DFT results

According to r2SCAN on r2SCAN+rVV10 geometries, reacted SiI4 (split into I3Si (on Hf and O) and I (on Hf)) on monoclinic HfO2(-111) hydroxylated to 2.3 bridged and 2.3 terminal OH groups/nm² (0.76 nm⁻² coverage) (remark: other products may be lower) has a vacuum-level shift upon adsorption (vs. the adsorbate-free surface) of 0.19 eV.